{"compound": "α-cristobalite SiO2(101) with 4.9 single silanols per nm²", "system": "band of the O-H stretch of OH bonded to Hf (the 3rd highest in wavenumber of 3 such; one mode per cell) at the reacting site before the step Hf-O-H* + GaMe3 → Hf-O-GaMe2* + CH4 (earlier: HfCl4 binds at O-H and loses Cl as HCl, then H2O replaces the grafted group's Cl with OH, releasing HCl (three times)), 1.6 nm² cell", "method": "r²SCAN+rVV10", "remark": "not checked against measurements", "infrared intensity I⊥ (per cell, field perpendicular to the surface plane) [km/mol]": 19}
{"compound": "aqueous cleavage of the Ge-O bond of Ge(GeH3)3-OGeH3 (a cluster model of germanium's native oxide) by HF with H3O⁺", "system": "1 M pre-complexed etchant, +3 explicit H2O, associative route", "method": "LC-ωPBE-D3(BJ)/SMD//B3LYP-D4", "remark": "this method missed its lab check; no saddle was found, so a constrained structure stands in for it", "G(TS2) − G(separated reactants) for the Ge–O bond-breaking step at 25 °C [kJ mol⁻¹]": 5.5}
{"compound": "glassy As2Se3", "system": "reaction As-As + HCl → As-Cl + H-As of one molecule with one As-As bond, representative site, As–As bond 2.48 Å, attacked As bound to 2 Se and 1 As, leaving As bound to 2 Se and 1 As at 97° and 102° to the bond", "method": "transition-state theory on r²SCAN+rVV10", "remark": "not checked against measurements; a learned potential made the glass; the attacked bond doesn't fully break; no tunnelling or back reaction", "lg A at 25 °C (prefactor A in s⁻¹, incl. ZPVE contribution)": 14.4, "log10(k/s⁻¹) at 400 °C, with the molecule already next to the bond": 3.7, "decadic logarithm of the rate in s⁻¹, normalised per bond, with the dissolved molecules in equilibrium with 1 bar of gas at 400 °C": -2.2, "lg A at 400 °C (prefactor A in s⁻¹, incl. ZPVE contribution)": 13.7, "log10(k/s⁻¹) at 900 °C, with the molecule already next to the bond": 7.8, "decadic logarithm of the rate in s⁻¹, normalised per bond, with the dissolved molecules in equilibrium with 1 bar of gas at 900 °C": 1.5}
{"compound": "previously adsorbate-free (110) face of rutile-structure SnO2 in which 2 fluorine atoms take the place of each of 4.7 oxygen atoms per nm²", "system": "reaction O(surface) + F2(g) → 2 F(surface) + 1/2 O2(g), cell area 1.29 nm²", "method": "rev-vdW-DF2//r²SCAN+rVV10", "remark": "not checked against measurements; sensitive to the slab's thickness", "avg. reaction energy, zero to current coverage [eV]": -4.47}
{"compound": "BaF2 (111) surface", "system": "reaction BaCl2* → Ba vacancy + BaCl2(g) at a top Ba atom (originally bonded to 7 F), cell area 1.48 nm²", "method": "rev-vdW-DF2//r²SCAN+rVV10", "remark": "not checked against measurements", "etch product desorption energy [eV]": 5.54}
{"compound": "a single N adatom on Ir(100)", "method": "transition-state theory on PBEsol with r²SCAN+rVV10's prefactor", "remark": "the same calculation in r2SCAN+rVV10 missed its lab check on barriers", "k_hop per path along the easiest direction (T = 25 °C) [s⁻¹]": 4e+07, "k_hop per path along the easiest direction (T = 100 °C) [s⁻¹]": 3.9e+08, "k_hop per path along the easiest direction (T = 250 °C) [s⁻¹]": 5.2e+09, "k_hop per path along the easiest direction (T = 400 °C) [s⁻¹]": 2.2e+10}
{"compound": "Zn on Zr's site in amorphous Zr41Si11N48", "system": "mean over sites", "method": "r2SCAN", "remark": "not checked against measurements; a learned potential made the glass; other atoms move most in some hops; some hops don't start from their lowest state; some hops differ from the host atom's; only 2 sites gave a value; sites were chosen for an easy hop of the host's atom", "difference in vacancy-mediated diffusion activation energy from Zr self-diffusion, taken as barrier difference less vacancy binding energy [eV]": -1.53}
{"compound": "encounter complex in the gas-phase protolytic reaction of NiCl2 with CH3CH2OH yielding Ni(CH3CH2O)Cl and HCl", "system": "triplet multiplicity", "method": "ωB97X-D3(BJ)", "entropy relative to the separated reactants at 298 K and 1 bar [J/(mol K)]": -136.5, "total Hirshfeld charge of the reactant 1 fragment [e]": -0.23, "total spin population on the atoms of the first reactant": 1.94}
{"compound": "amorphous Al2O3 film on amorphous In3GaZn2O8", "system": "O vacancy with added N (charge +1; 0.1 Å into the amorphous In3GaZn2O8 from the interface; nearest its centre are N at 0.0 Å, O at 1.5 Å and Al at 1.9 Å) in a stack", "method": "PBEsol on HSE06 geometries", "remark": "atoms' shifts narrowly missed their lab check; one small model of the interface", "change in initial-state O 1s binding energy caused by the defect at one atom 1.5 Å from its centre [eV]": 3.74, "change in initial-state Al 2p binding energy caused by the defect at one atom 1.9 Å from its centre [eV]": 0.63, "change in initial-state Ga 2p binding energy caused by the defect at one atom 2.0 Å from its centre [eV]": 0.28, "change in initial-state In 3d binding energy caused by the defect at one atom 2.3 Å from its centre [eV]": 0.31, "defect-induced Al 2p core-level binding energy shift (initial-state approximation, single atom at 2.6 Å from the defect centre, lower-valued of 2 groups there) [eV]": 1.02, "initial-state Al 2p BE shift due to the defect for the atom with the higher of 2 distinct values 2.6 Å from its center [eV]": 1.43}
{"compound": "thermal ALD of W on W(110) from W((CH3)3CN)2(N(CH3)2)2, then O2, then NH3", "system": "doses: 10 Pa for 2 s then 100 Pa for 10 s then 100 Pa for 10 s, with 5 s purges", "method": "a mean-field microkinetic model on rev-vdW-DF2 (worse than guessing on published processes)", "remark": "this model missed its lab check; the model has no sink for the precursor's carbon, so any that stays limits growth; saturation is unsure, as dense layers rebuild the surface; no growth of W, with solid W17O47 favoured; that may be false, as this functional puts deposition too far uphill", "net W deposition per ALD cycle at 100 °C [atoms/nm²]": 0.00, "net W deposition per ALD cycle at 200 °C [atoms/nm²]": 0.00, "net W deposition per ALD cycle at 300 °C [atoms/nm²]": 0.00, "net W deposition per ALD cycle at 400 °C [atoms/nm²]": 0.00}
{"compound": "reaction Rh(CH2CHCHCH2)(Cp)* → Rh(CH2CHCCH2)(Cp)* + H* on Rh(111) precovered with 10.2 O per nm²", "system": "A = 1.57 nm²", "method": "r²SCAN+rVV10//rev-vdW-DF2", "remark": "the same calculation in rev-vdW-DF2 missed its lab check on clean surfaces' barriers; an adsorbate's ring lies on the surface, and has nearly left its metal; the slab's lower magnetic state isn't used", "reaction barrier measured from the adsorbed reactant [eV]": 1.68}
{"compound": "AlN", "system": "Ga substitutional on Al adjacent to a Ti substitutional on Al (Ga_{Al}–Ti_{Al}), charge +1, atom: Ga with 4 N at 1.93 to 1.99 Å, part of the defect", "method": "PBEsol ΔSCF on r²SCAN geometries", "remark": "such values missed their lab check, which had only other elements", "Ga 2p core-level binding energy shift relative to substitutional Ga on the Al site in charge state 0 [eV]": 0.56}
{"compound": "amorphous indium gallium oxide with an atomic In:Ga ratio of 1:1", "system": "O atom (bonded to 1 In and 2 Ga; 2.51 Å from the defect) at an O vacancy (charge +2; the missing O was bonded to 3 Ga; nearest metals Ga at 2.0 Å, Ga at 2.2 Å, Ga at 2.3 Å, Ga at 3.2 Å and In at 3.5 Å)", "method": "LAK on r²SCAN geometries", "remark": "such values missed their lab check; a learned potential made the glass", "C_Q(¹⁷O) [MHz]": 5.70}
{"compound": "monoclinic ZrO2", "space_group": "P21/c", "system": "Hf on Zr's site next to interstitial O, charge +1, spin 1/2, about C1 symmetry, nucleus: O with 3 Zr at 2.07 to 2.15 Å and 1 O at 2.23 Å, 2.23 Å from the atom with the most spin", "method": "r²SCAN on HSE06 geometries", "remark": "this charge is never the stable one; in a test radical the isotropic part was over 25% off the all-electron value", "a_iso(¹⁷O) [MHz]": -37.0, "anisotropic ¹⁷O hyperfine coupling constant b (A∥ = a + 2b) [MHz]": -31.8}
{"compound": "interstitial H near the interface of Al2O3 on In-terminated InAs(001)", "system": "2.1 Å into the InAs from interface 2, the lower cation-terminated (001) face of InAs against Al2O3, bonded to 1 As at charge +1, bonded to 1 In at charge -1", "method": "HSE06", "remark": "one site in one model; one charge is only metastable; includes a wider rearrangement of the stack; not converged with the cell's size; a charge may be bound only by the small cell; this method missed its lab check; includes rebonding", "configuration coordinate displacement ΔQ for the 0/-1 transition [amu^½ Å]": 9.8}
{"compound": "S at an O vacancy near the interface of SiO2 with the polar faces of 4H-SiC", "system": "depth 0.7 Å in a-SiO2 from interface 2, on C-face 4H-SiC (000-1)", "method": "HSE06", "remark": "one site in one model", "total spin moment in charge state -2 [μB]": 0.00, "S–Si bond length, the shortest bond of the S atom, in charge state -2 [angstrom]": 2.021, "IAO atomic charge of S for the defect in charge state -2 [e]": -0.57}
{"compound": "GaAs", "system": "C substitutional on As adjacent to a S substitutional on As (C_{As}–S_{As}), Cs-symmetric defect, net charge 0", "method": "HSE06 at r²SCAN's lattice", "average distance between the defect C and its 4 neighbouring Ga atoms in a supercell of 64 lattice sites sampled at a single k-point [angstrom]": 2.049, "average distance between the defect S and its 3 neighbouring Ga atoms in a supercell of 64 lattice sites sampled at a single k-point [angstrom]": 2.461}
{"compound": "cubic BN", "system": "B-on-N antisite (B_{N}), charge +1, spin 1/2, about Cs symmetry, nucleus: B with 3 N at 1.52 to 1.54 Å and 1 B at 1.73 Å, 1.73 Å from the atom with the most spin", "method": "HSE06", "remark": "the ground state is unsure; in a test radical the isotropic part was over 25% off the all-electron value", "principal ¹¹B hyperfine coupling constant of smallest magnitude [MHz]": 33.0, "principal ¹¹B hyperfine coupling constant with the second-largest absolute value [MHz]": 33.3, "¹¹B hyperfine tensor eigenvalue of largest magnitude [MHz]": 103, "core contribution to A_iso(¹¹B) [MHz]": -26.2}
{"compound": "Os2Al3", "space_group": "I4/mmm", "system": "free-standing 0.44 nm thick (110) film, 2 atomic layers, 300 K, current along [1-10]", "method": "RPBE on rescaled r²SCAN geometries", "remark": "not checked against measurements", "ballistic electrical conductance per unit transverse length [G₀/nm]": 2.21, "specific ballistic conductance Gb/A [×10¹⁵ S/m²]": 0.386, "ballistic conductance per unit area normalised by its bulk value": 0.692, "relative conductivity σ/σ_bulk (constant-τ approximation, same τ for both)": 0.272}
{"compound": "Nb4N3", "space_group": "I4/mmm, No. 139", "method": "r²SCAN+rVV10 on rescaled r²SCAN geometries", "ΔEf [eV atom⁻¹]": -1.2}
{"compound": "Ti3SiC2", "space_group": "P63/mmc", "system": "Bi migration by the vacancy mechanism, on Si's site, paired with a vacancy of Si", "method": "r2SCAN", "remark": "this method missed its lab check", "extrinsic diffusion activation energy (fixed vacancy concentration) [eV]": 0.63}
{"compound": "homogeneous gas-phase protolytic reaction between Ta(OH)3Cl2 and H2O producing Ta(OH)4Cl and HCl", "method": "PBE0-D3(BJ)//ωB97X-D3(BJ)", "remark": "the same calculation in ωB97M-V missed its lab check on activation energies; the saddle lies below the separated products", "activation enthalpy at 298 K relative to the separated reactants on the singlet surface [kJ mol⁻¹]": 2.3}
{"compound": "TaP", "space_group": "I4_1md, No. 109", "system": "free-standing (001) nanofilm (thickness 1.14 nm), 8 atomic planes, different top and bottom terminations (top: Ta), ordered array of 9 H adatoms per nm² on the upper surface, at 300 K, current flow in the poorer-conducting in-plane ⟨100⟩ direction", "method": "RPBE on rescaled r²SCAN geometries", "remark": "not checked against measurements", "ballistic electrical conductance per unit transverse length [G₀/nm]": 4.39, "specific ballistic conductance Gb/A [×10¹⁵ S/m²]": 0.296, "ballistic conductance per unit area normalised by its bulk value": 5.88, "relative conductivity σ/σ_bulk (constant-τ approximation, same τ for both)": 3.32}
{"compound": "CH3CH(CH2)O(ads) → CH3CHCH2(ads) + O(ads) on Ti5Si3(0001) with mixed Si/Ti termination", "method": "rev-vdW-DF2", "remark": "this method missed its lab check; the program warned about an electronic state; no saddle, as the path falls straight to the products", "barrier along the proposed path, relative to the adsorbed reactant [eV]": 0.02}
{"compound": "monoclinic (P21/c) HfO2 with Al on 6.25% of the cation sites and Mo on 3.12% of the cation sites", "system": "stress-free, one quasi-random Hf29Al2MoO64 cell", "method": "PBEsol", "mean static dielectric constant at fixed strain": 19.0, "smallest principal static relative permittivity, strain-clamped": 15.6, "second-largest principal static permittivity at constant strain": 19.6, "largest principal static relative permittivity ε^S": 21.8}
{"compound": "HfSi2", "space_group": "Cmcm, No. 63", "system": "unsupported nanowire of diameter 0.92 nm with its axis along [100], made, wire stoichiometry Hf5Si10, 15-atom 1D unit cell, axial current, 300 K, resolved by projection on spheres around the atoms", "method": "r2SCAN", "remark": "partly reconstructed from the ideal cut; magnetic here, unlike the bulk, perhaps spuriously; its moments gain little, and may vanish with more k-points", "ballistic conductance projected onto the under-coordinated atoms, normalised to the total [%]": 85.0}
{"compound": "amorphous gallium zinc oxide with an atomic Ga:Zn ratio of 2:1", "system": "O atom (bonded to 2 Ga and 1 Zn at 1.83 to 1.94 Å) (the higher in coupling of 2 such), no defects, quench #4", "method": "LAK on r²SCAN geometries", "remark": "such values missed their lab check; a learned potential made the glass", "C_Q(¹⁷O) [MHz]": 5.37}
{"compound": "first intermediate in the aqueous cleavage of the Si-O bond of Si(OH)3-OGe(OH)3 (a cluster model of SiGe's oxide) by H3PO4 with H3O⁺", "system": "3 further explicit waters, etchant at 1 mol/L, its parts already together, associative path; at this point: adduct", "method": "B3LYP-D4/C-PCM", "Si-O bond distance (bond to the leaving group) [angstrom]": 1.661}
{"compound": "CH3* dissociating into CH2* and H* on Al/Co-terminated CoAl (110) precovered with 7.7 CH3 per square nanometre", "system": "A = 0.91 nm²", "method": "RPBE//rev-vdW-DF2", "remark": "the program warned about an electronic state", "reaction barrier measured from the adsorbed reactant [eV]": 0.57}
{"compound": "a-In–Ga–Zn–O with cation ratio In:Ga:Zn = 2:1:3", "system": "In atom (bonded to 6 O; 3.85 Å from the defect) at an O vacancy (charge +2; the missing O was bonded to 2 In and 1 Zn; nearest metals In at 2.3 Å, In at 2.5 Å, Zn at 2.8 Å, Ga at 2.9 Å and Ga at 3.0 Å)", "method": "HSE06 on r²SCAN geometries", "remark": "such values missed their lab check, which had only other elements; a learned potential made the glass", "quadrupole coupling constant C_Q of ¹¹⁵In [MHz]": -141}
{"compound": "one He atom on free-standing monolayer 1H-MoS2 with a hole of one ring (three Mo and three S columns)", "system": "at the bottom of the physisorption potential well", "method": "r²SCAN+rVV10", "largest antiparallel local magnetic moment (magnitude, within the PAW sphere) [μB]": 0.26, "max. local moment magnitude (PAW sphere) [μB]": 0.43}
{"compound": "Y substituting for Hf at the 180° domain wall on (010) in ferroelectric orthorhombic (Pca2_1) HfO2", "system": "with the tetragonal pattern reversed and the polar layers in register, which is locally Pbca, at -2% biaxial strain across the polar axis, charge -1, defect at (0, 0, 0) of the non-polar parent's cell, one defect per 52 Å² of wall, wall moving with oxygen crossing the cation plane", "method": "r²SCAN on r²SCAN+rVV10 geometries", "remark": "not checked against measurements; uncorrected for its images' field, which can attract the wall", "Ea for the wall step through the defect, easier direction [eV]": 0.866, "energy barrier for the DW to step through the point defect, hard direction of motion [eV]": 0.926, "maximum cumulative energy rise as the domain wall passes the defect, easier direction [eV]": 0.890, "Ea for domain-wall motion past the defect (overall, hard direction) [eV]": 0.926}